[DFT (r2SCAN)] MoScB4 (P6/mmm, no. 191): resistivity–mean free path product along the worst axis = 12.5 ×10⁻¹⁶ Ω m²
[DFT (r2SCAN)] FeVZr (Amm2, no. 38): resistivity–mean free path product along the worst axis = 165 ×10⁻¹⁶ Ω m²
[DFT (r2SCAN)] InMg2BaSi (I4mm, no. 107): resistivity–mean free path product along the worst axis = 56.6 ×10⁻¹⁶ Ω m²
[DFT (r2SCAN)] Al10Ru2Sr (Cmcm, no. 63): resistivity–mean free path product along the worst axis = 35.6 ×10⁻¹⁶ Ω m²
[DFT (r2SCAN)] BiAlMg14 (Amm2, no. 38): resistivity–mean free path product along the worst axis = 16.9 ×10⁻¹⁶ Ω m²
[DFT (r2SCAN)] BaLaCuSi3 (Fmmm): resistivity–mean free path product along the worst axis = 43.8 ×10⁻¹⁶ Ω m²
[DFT (r2SCAN)] Zr6Rh5Pd (Immm): resistivity–mean free path product along the worst axis = 13.4 ×10⁻¹⁶ Ω m²
[r²SCAN+rVV10] BiLa4Se3 (I4/mmm, no. 139): resistivity–mean free path product along the worst axis = 20.3 ×10⁻¹⁶ Ω m²
[r²SCAN+rVV10] Ge5SbTe4 (I4/mmm, no. 139): resistivity–mean free path product along the worst axis = 36.3 ×10⁻¹⁶ Ω m²
[r²SCAN+rVV10] SrSb3Te6 (P21/m, no. 11): resistivity–mean free path product along the worst axis = 214 ×10⁻¹⁶ Ω m²
[DFT (r2SCAN)] Ru3NiAs8 (P2/m, no. 10): resistivity–mean free path product along the worst axis = 49.8 ×10⁻¹⁶ Ω m²
[DFT (r2SCAN)] LaMgAg2Al2 (P-3m1): resistivity–mean free path product along the worst axis = 19.2 ×10⁻¹⁶ Ω m²
[DFT (r2SCAN)] NbNi5Cu2 (I4/mmm): resistivity–mean free path product along the worst axis = 21.5 ×10⁻¹⁶ Ω m²
[r²SCAN+rVV10] CuPdBa2 (R3m, no. 160): resistivity–mean free path product along the worst axis = 21.4 ×10⁻¹⁶ Ω m²
[DFT (r2SCAN)] Ga4AuAg3Sr2 (P-4m2, no. 115): resistivity–mean free path product along the worst axis = 36.6 ×10⁻¹⁶ Ω m²
[r²SCAN+U] PdFeNi2O6 (R3, no. 146): resistivity–mean free path product along the worst axis = 117 ×10⁻¹⁶ Ω m², spin polarization of the current = -100 %
[DFT (r2SCAN)] In5Ir2Hf4 (P2/m, no. 10): resistivity–mean free path product along the worst axis = 53.1 ×10⁻¹⁶ Ω m²
[DFT (r2SCAN)] Zn2RhNi2 (C2/m, no. 12): resistivity–mean free path product along the worst axis = 13.9 ×10⁻¹⁶ Ω m²
[DFT (r2SCAN)] SnAu2Y2 (P42/mnm, no. 136): resistivity–mean free path product along the worst axis = 40.1 ×10⁻¹⁶ Ω m²
[DFT (r2SCAN)] CaPdAgZn (R3m): resistivity–mean free path product along the worst axis = 18.3 ×10⁻¹⁶ Ω m²
[DFT (r2SCAN)] In2Zn2CaBa (P-3m1, no. 164): resistivity–mean free path product along the worst axis = 28.7 ×10⁻¹⁶ Ω m²
[r²SCAN+rVV10] CaMo6Te6 (P-6): resistivity–mean free path product along the worst axis = 490 ×10⁻¹⁶ Ω m²
[DFT (r2SCAN)] Ca2Sr3Ba (Cmcm, no. 63): resistivity–mean free path product along the worst axis = 67.2 ×10⁻¹⁶ Ω m², spin polarization of the current = 41 %
[DFT (r2SCAN)] AlZnCa2 (Amm2, no. 38): resistivity–mean free path product along the worst axis = 34.1 ×10⁻¹⁶ Ω m²
[DFT (r2SCAN)] Rh6MnSc (P4/mmm, no. 123): resistivity–mean free path product along the worst axis = 12.1 ×10⁻¹⁶ Ω m²
[DFT (r2SCAN)] GaCr3C (Cmcm, no. 63): resistivity–mean free path product along the worst axis = 39.7 ×10⁻¹⁶ Ω m²
[DFT (r2SCAN)] Zn6Pt2Mn (C2/m, no. 12): resistivity–mean free path product along the worst axis = 16.8 ×10⁻¹⁶ Ω m², spin polarization of the current = 34 %
[DFT (r2SCAN)] InCu2Ti2 (P4/mbm, no. 127): resistivity–mean free path product along the worst axis = 127 ×10⁻¹⁶ Ω m²
[DFT (r2SCAN)] Cu3SiS4 (Pmn21, no. 31): resistivity–mean free path product along the worst axis = 31.3 ×10⁻¹⁶ Ω m²
[DFT (r2SCAN)] Zn2Au4CaSr (R-3m, no. 166): resistivity–mean free path product along the worst axis = 33.1 ×10⁻¹⁶ Ω m²
[DFT (r2SCAN)] Sc2TiGaN (P4/mmm): resistivity–mean free path product along the worst axis = 24.7 ×10⁻¹⁶ Ω m²
[DFT (r2SCAN)] As3P (Cmcm): resistivity–mean free path product along the worst axis = 124 ×10⁻¹⁶ Ω m²